Calculated properties

When cubic RuNi3Si8 (ruthenium nickel silicide) (Pm-3m, #221) is calculated with HSE06, the mean density of states in a window of roughly ±0.4 eV centred on E_F is 0.170 states/eV per atom. When trigonal Ba3CaFe2S9 (barium calcium iron sulfide) (P3m1, #156) is calculated with rMS-RPBEl (remark: not the ground state), the mean density of states in a window of roughly ±0.4 eV centred on E_F is 0.686 states/eV per atom and the largest on-site spin moment is 2.090 μB. When Nb11Os (Immm) (at 3 GPa) is calculated with LDA, the mean density of states in a window of roughly ±0.4 eV centred on E_F is 1.095 states/eV per atom. We ran HSEsol on V5Cr (Cmmm) (remark: doubtful: it relaxed to a cell whose proportions differ from the given one's by over 8%) and found that its mean density of states in a window of roughly ±0.4 eV centred on E_F is 0.754 states/eV per atom. We ran HISS on hexagonal HfZr5N6 (hafnium zirconium nitride) (P-6m2, #187) and found that its mean density of states in a window of roughly ±0.4 eV centred on E_F is 0.191 states/eV per atom. When cubic intermetallic CrPdNi4 (F-43m, #216) is calculated with PBEsol (remark: not the ground state), the mean density of states in a window of roughly ±0.4 eV centred on E_F is 1.620 states/eV per atom, the near-E_F spin polarization is 42.15 % and the largest on-site spin moment is 2.324 μB. We ran GFN1-xTB (tight binding) on WGe5C6 (C222) and found that its mean density of states in a window of roughly ±0.4 eV centred on E_F is 0.364 states/eV per atom. When RhPt2Al2 (C2/m) is calculated with r2SCAN, the mean density of states in a window of roughly ±0.4 eV centred on E_F is 0.219 states/eV per atom.